Computed values

Compound & Space group & Case & Functional & Result \\
\hline
In$_3$Rh$_2$ & - & (0001) film, about 11 Å thick & HSE06 & density of states within about 0.2 eV of the Fermi level 0.444 states/eV per atom \\
Ag4GeSb3Te8 & R-3m & Se substituting for Te (next to 3 Ag and 3 Sb), 6.25% Se & r²SCAN & density of states within about 0.4 eV of the Fermi level 0.260 states/eV per atom \\